Computed values

tetragonal ordered SrScIn$_{0.75}$Ga$_{0.25}$ (I4mm) | PBEsol (remark: without LO-TO splitting) | highest zone-center phonon frequency: 223 cm⁻¹
orthorhombic ordered Mg$_{0.5}$Hg$_{0.5}$O (Pmmn) | PBEsol | lowest optical phonon at the zone centre (negative if imaginary): 44.43 cm⁻¹
orthorhombic Cu$_2$In$_4$SbPSe$_4$ (C222) | PET-OMat-S (machine-learned potential) | volume: 27.2 Å³ per atom
BiGaSeTe2 (R-3m) | HSE06 (remark: doubtful) | calculated smallest direct gap: 0.747 eV
tetragonal Sr$_2$H$_2$BrI (P4mm) | PET-MAD-S 1.6+D3(BJ) (machine-learned potential) | lowest optical phonon at the zone centre (negative if imaginary): 73.00 cm⁻¹
hexagonal Cu$_3$Sn (P6$_3$/mmc), -1% biaxial strain in the (0001) plane | HSE06 | mean in-plane stress, positive in tension: -1.814 GPa
trigonal ordered Mg$_{0.5}$Cd$_{0.5}$S$_{0.25}$Se$_{0.75}$ (P3m1) | r2SCAN | lattice constant a: 4.237 Å | lattice constant c: 13.72 Å | density: 4.222 g/cm³ | mean distance to the nearest neighbour: 2.557 Å | shortest distance from Cd to its first shell of neighbours: 2.569 Å | longest distance from Cd to its first shell of neighbours: 2.660 Å
La2IrPd (Amm2) | PET-OMat-S (machine-learned potential) | bulk modulus: 77 GPa
Sc2RuCu2 (I4/mmm) | r2SCAN | lowest optical phonon at the zone centre (negative if imaginary): 121.8 cm⁻¹
stannite copper zinc germanium selenide, +1% biaxial strain in the (001) plane | LDA | energy relative to the unstrained cell: 1.004 meV/atom | mean in-plane stress, positive in tension: 0.812 GPa
orthorhombic Zr$_2$AgAl (Pmm2), on the lattice of Zr2AgIn | HSE06 | calculated band gap: 0.00 eV
tetragonal Hf$_2$Sn (I4/mcm) | PET-OMat-S (machine-learned potential) | bulk modulus: 109 GPa
orthorhombic HfV$_2$O (Cmmm) | SOGGA | net magnetic moment: 0.10 μB per atom
tetragonal CaGe$_2$Al$_2$ (P4/nmm) | PET-OMat-S (machine-learned potential) | formation energy: -0.24 eV per atom
monoclinic Zn$_6$Se$_2$Te$_3$S (C2) | PBEsol | formation energy: -0.28 eV per atom
tetragonal ZrAu$_5$Sb (P4/mmm), on the lattice of ZrPt5Sb | PBEsol | resistivity at 300 K: 19.5 μΩ cm
monoclinic ordered K$_{0.5}$Rb$_{1.5}$PdO$_2$ (Cm) | PBEsol (remark: doubtful) | hole mass (harmonic mean over directions): 1.705 m_e
hexagonal Hf$_4$GaPC$_2$ (P-6m2) | TM | density of states within about 0.2 eV of the Fermi level: 0.365 states/eV per atom
trigonal Cs$_2$PuBr$_6$ (P-3m1) | HISS | calculated band gap: 2.93 eV
rhombohedral SnPS$_3$ (R-3), -1% uniaxial strain along [11-20] | r2SCAN+rVV10 | lattice constant c: 19.21 Å | density: 3.391 g/cm³ | mean distance to the nearest neighbour: 2.197 Å | shortest distance from P to its first shell of neighbours: 2.025 Å | longest distance from P to its first shell of neighbours: 2.210 Å | mean transverse strain: 0.546 % [experimental value: unstrained SnPS3 (Pc): density 3.54 g/cm³ (298 K)]
Zn2PbSrO2S2 (P3m1) | rVV10 | mean electron effective mass: 0.27 electron masses
tetragonal Mg$_4$CuGa (I422), +1.5% biaxial strain in the (100) plane | HSE03 | calculated band gap: 0.00 eV
tetragonal dizirconium silicide (I4/mcm), +1.6% biaxial strain in the (001) plane, other dimensions held | PBEsol | lowest optical phonon at the zone centre (negative if imaginary): 141.7 cm⁻¹
cubic Mg$_6$ZnSi (Pm-3) | LDA | formation energy: 0.02 eV per atom